First-principles data

At the RPBE ΔSCF on r2SCAN+rVV10 geometries level, a C atom (in C10H14CuO4; bonded to O and 2 C, and to Mo of the surface; one of 2 alike) of the adsorbed product of the step Cu(acac)2 → Cu(acac)* + acac* on bare Mo(110) (coverage 0.89 per nm²) (remark: its lab check passed, but had no case like this; the product may have lower forms) shows a C 1s BE (vs. E_F, one-point calibration to experiment) of 285.92 eV.
At the r2SCAN ΔSCF on r2SCAN+rVV10 geometries level, a C atom (bonded to 2 F and C, and to Si of the surface; one of 2 alike) of intact adsorbed hexafluorobutadiene on bare Si(100) slab with p(2×2) dimer buckling (coverage 0.85 per nm²) (remark: its lab check passed, but had no case like this) shows a C 1s binding energy (referenced to the vacuum level of the adsorbate-free surface, calibrated to one measured line) of 293.04 eV.
At the r2SCAN ΔSCF on r2SCAN+rVV10 geometries level, a C atom (in C9H24HfN3; bonded to 2 H, N and C; C-N 1.46 Å, C-C 1.52 Å) of the adsorbed product of the step Hf(NEtMe)4 → Hf(NEtMe)3* + NEtMe* on bare α-Al2O3(0001) (coverage 0.73 per nm²) (remark: its lab check passed, but had no case like this; the product may have lower forms) shows a C 1s binding energy (referenced to the vacuum level of the adsorbate-free surface, calibrated to one measured line) of 289.98 eV.
At the HSE06 ΔSCF on r2SCAN+rVV10 geometries level, a C atom (in C6H23HfN6Ti; bonded to 3 H and N; one of 6 alike) of the adsorbed product of the step Hf-N-H* + Ti(NMe2)4 → Hf-N-Ti(NMe2)3* + HNMe2 (earlier: HfCl4 binds at N-H and loses Cl as HCl, then NH3 replaces the grafted group's Cl with NH2, releasing HCl (three times)) on β-Si3N4(0001) with 6.0 NH2 and 6.0 NH per nm² (coverage 0.67 per nm²) (remark: its lab check passed, but had no case like this; the product may have lower forms) shows a C 1s binding energy (referenced to the vacuum level of the adsorbate-free surface, calibrated to one measured line) of 288.99 eV.
According to HSE06 ΔSCF on r2SCAN+rVV10 geometries, a C atom (in C6H10; bonded to 3 H and C; one of 2 alike) of reacted 3-hexyne (inserted into a surface Si-O bond) on dehydrated amorphous SiO₂ surface exposing strained silicon atoms and bearing 1.4 free OH groups per square nanometer (coverage 0.69 per nm²) (remark: its lab check passed, but had no case like this; one small patch, and a learned potential made the glass; the surface is metastable, as it has a lower form; other products may be lower) has a C 1s binding energy (referenced to the vacuum level of the adsorbate-free surface, calibrated to one measured line) of 290.46 eV.
According to PBEsol ΔSCF on r2SCAN+rVV10 geometries, a C atom (bonded to O and Ru, and to 3 Ru of the surface; one of 2 alike) of intact adsorbed RuCpEt(CO)2 on Ru(0001)-(2×2) with 0.25 ML of O in hcp sites (coverage 0.99 per nm²) (remark: its lab check passed, but had no case like this; at best metastable, as a reacted form is lower) has a C 1s BE (vs. E_F, one-point calibration to experiment) of 285.66 eV.
At the r2SCAN ΔSCF on r2SCAN+rVV10 geometries level, a C atom (bonded to 2 F and C, and to Ir of the surface; one of 2 alike) of intact adsorbed hexafluorobutadiene on clean Ir(111) surface (coverage 0.98 per nm²) (remark: its lab check passed, but had no case like this) shows a C 1s BE (vs. E_F, one-point calibration to experiment) of 287.18 eV.
According to HSE06 ΔSCF on r2SCAN+rVV10 geometries, a C atom (bonded to 3 H and C) of intact adsorbed EtOH on pristine InP(110) (coverage 0.68 per nm²) (remark: its lab check passed, but had no case like this) has a C 1s binding energy (referenced to the vacuum level of the adsorbate-free surface, calibrated to one measured line) of 290.24 eV.
According to RPBE ΔSCF on r2SCAN+rVV10 geometries, a C atom (bonded to H and 2 N, and to W of the surface) of intact adsorbed imidazole on clean W(110) surface (coverage 0.88 per nm²) (remark: its lab check passed, but had no case like this) has a C 1s BE (vs. E_F, one-point calibration to experiment) of 285.25 eV.
At the r2SCAN ΔSCF on r2SCAN+rVV10 geometries level, a C atom (in C3H9Si; bonded to 3 H and Si; one of 3 alike) of the adsorbed product of the step SiMe3(NMe2) → SiMe3* + NMe2* on clean β-Ga₂O₃(010) slab (coverage 0.73 per nm²) (remark: its lab check passed, but had no case like this; the surface is metastable, as it has a lower form; the product may have lower forms) shows a C 1s binding energy (referenced to the vacuum level of the adsorbate-free surface, calibrated to one measured line) of 289.92 eV.
According to HSE06 ΔSCF on r2SCAN+rVV10 geometries, a C atom (bonded to 3 H and C; 0.9 Å above the adsorbate-free surface's top heavy atom) of intact adsorbed Si(OEt)4 on bare non-crystalline InGaZnO₄ (coverage 0.86 per nm²) (remark: its lab check passed, but had no case like this; one small patch, and a learned potential made the glass; at best metastable, as a reacted form is lower) has a C 1s binding energy (referenced to the vacuum level of the adsorbate-free surface, calibrated to one measured line) of 290.87 eV.
At the RPBE ΔSCF on r2SCAN+rVV10 geometries level, a C atom (in C8H10O2Ru; bonded to 3 C and Ru; one of 2 alike) of the adsorbed product of the step Ru(dmbd)(CO)3 → Ru(dmbd)(CO)2* + CO* (dmbd = 2,3-dimethylbutadiene) on clean Rh(111) surface (coverage 1.01 per nm²) (remark: its lab check passed, but had no case like this; the product may have lower forms; a charge-transfer final state, so the main line may lie higher) shows a C 1s BE (vs. E_F, one-point calibration to experiment) of 284.43 eV.
According to HSE06 ΔSCF on r2SCAN+rVV10 geometries, a C atom (in C9H24HfN3O3; bonded to 2 H, N and C; one of 2 alike) of the adsorbed product of the step O-Hf(NEtMe)3* + O3 → O-Hf(NEtMe)2(NMeCHMe-OOOH)* (earlier: Hf(NEtMe)4 binds at O-H and loses NEtMe as HNEtMe) on hydroxylated m-HfO₂(1̄11) with terminal and bridging OH coverages of 2.3 and 2.3 nm⁻² (coverage 0.76 per nm²) (remark: its lab check passed, but had no case like this; the product may have lower forms) has a C 1s binding energy (referenced to the vacuum level of the adsorbate-free surface, calibrated to one measured line) of 290.79 eV.
At the r2SCAN ΔSCF on r2SCAN+rVV10 geometries level, a C atom (in CH3; bonded to 3 H, and to Si and Ti of the surface) of reacted GaMe3 (split into C2H6Ga (on Si and Ti) and CH3 (on Si and Ti)) on bare C54-phase TiSi₂(001) (coverage 0.64 per nm²) (remark: its lab check passed, but had no case like this; the thin slab distorts; the surface is metastable, as it has a lower form; other products may be lower) shows a C 1s BE (vs. E_F, one-point calibration to experiment) of 284.42 eV.
At the HSE06 ΔSCF on r2SCAN+rVV10 geometries level, a C atom (bonded to H, N and 2 C; one of 2 alike) of gaseous (diisopropylamino)silane (SiH3(NiPr2)) (isolated molecule) shows a C 1s BE (vs. E_vac, one-point calibration to experiment) of 291.37 eV and a C 1s core-level shift with respect to C bound to 4 H atoms in gaseous CH₄ of 0.53 eV.
At the HSE06 ΔSCF on r2SCAN+rVV10 geometries level, a C atom (bonded to 3 H and Si; one of 9 alike) of gaseous tris(trimethylsilyl)antimony (Sb(SiMe3)3) (isolated molecule) (remark: its lab check passed, but lacked some of these elements) shows a C 1s BE (vs. E_vac, one-point calibration to experiment) of 289.56 eV and a C 1s core-level shift with respect to C bound to 4 H atoms in gaseous CH₄ of -1.28 eV.
According to r2SCAN ΔSCF on r2SCAN+rVV10 geometries, a C atom (in CO; bonded to O, and to Co of the surface) of reacted COS (split into CO (on Co) and S (on Co and Si)) on (111)-oriented CoSi₂ with a bare surface ending in the atomic planes Si, Co, Si (coverage 0.91 per nm²) (remark: its lab check passed, but had no case like this; other products may be lower) has a C 1s BE (vs. E_F, one-point calibration to experiment) of 286.01 eV.
According to PBEsol ΔSCF on r2SCAN+rVV10 geometries, a C atom (bonded to 3 H and N; one of 4 alike) of gaseous tetrakis(ethylmethylamido)tin (Sn(NEtMe)4) (isolated molecule) has a C 1s BE (vs. E_vac, one-point calibration to experiment) of 290.82 eV and a C 1s core-level shift with respect to C bound to 4 H atoms in gaseous CH₄ of -0.02 eV.
According to r2SCAN ΔSCF on r2SCAN+rVV10 geometries, a C atom (in C2H6In; bonded to 3 H and In; one of 2 alike) of reacted InMe3 (split into C2H6In (on O) and CH3 (on Zn)) on hydroxylated wurtzite ZnO(0001), with 5.6 bridging OH per nm² (coverage 0.92 per nm²) (remark: its lab check passed, but had no case like this; the slab has an unscreened polarization field; the slab's own field lowers the top's lines by roughly 0.2 eV against the substrate's; other products may be lower) has a C 1s binding energy (referenced to the vacuum level of the adsorbate-free surface, calibrated to one measured line) of 286.87 eV.
At the RPBE ΔSCF on r2SCAN+rVV10 geometries level, a C atom (bonded to 3 H and Si; one of 3 alike) of intact adsorbed SiMe3(NMe2) on bare Co(0001) (coverage 1.19 per nm²) (remark: its lab check passed, but had no case like this; the hole is probably overscreened in this small cell) shows a C 1s BE (vs. E_F, one-point calibration to experiment) of 284.13 eV.
At the PBEsol ΔSCF on r2SCAN+rVV10 geometries level, a C atom (bonded to 3 H and C; one of 3 alike) of gaseous tris(methylcyclopentadienyl)scandium (Sc(MeCp)3) (isolated molecule) (remark: its lab check passed, but lacked some of these elements) shows a C 1s BE (vs. E_vac, one-point calibration to experiment) of 290.50 eV and a C 1s core-level shift with respect to C bound to 4 H atoms in gaseous CH₄ of -0.34 eV.
According to HSE06 ΔSCF on r2SCAN+rVV10 geometries, a C atom (bonded to 3 H and N; one of 4 alike) of gaseous tetrakis(ethylmethylamido)zirconium (Zr(NEtMe)4) (isolated molecule) (remark: its lab check passed, but lacked some of these elements) has a C 1s BE (vs. E_vac, one-point calibration to experiment) of 290.74 eV and a C 1s core-level shift with respect to C bound to 4 H atoms in gaseous CH₄ of -0.10 eV.